Crystal; Symmetry; Case; Method; Result
Cs₂SiH₆; Fm3̄m; neutral cesium vacancy (V_Cs), vs. pure elements, 36 atoms/cell; GGA-PBEsol; formation enthalpy 3.64 eV
Pt₃IrSi₄; Pm; -; PET-OMat-S (machine-learned potential); bulk elastic modulus 188 GPa